{"formula": "GaAl₂AsSb₂", "sg": "P3m1", "case": "ε_biax = -2.25% in the (0001) plane, all other strains zero", "xc": "GGA-PBE", "calculated E_g [eV]": 0.21}
{"formula": "Ba₂SrSn₃O₉", "sg": "P4/mmm", "xc": "r²SCAN", "atomic volume [Å³ per atom]": 13.9}
{"formula": "LiAg2Al", "sg": "P4/mmm", "case": "+1% biaxial strain in the (001) plane", "xc": "GGA-PBE", "remark": "without LO-TO splitting", "highest optical phonon frequency at Γ [cm^-1]": 351}
{"formula": "PbGeSi4", "sg": "P3m1", "xc": "r²SCAN", "crystal density [g/cm^3]": 4.638, "mean nearest-neighbour (NN) spacing [Å]": 2.400, "lattice parameter a [Å]": 4.037, "c [Å]": 9.949, "⟨d⟩ from the Pb site to its 4 NNs [Å]": 2.601}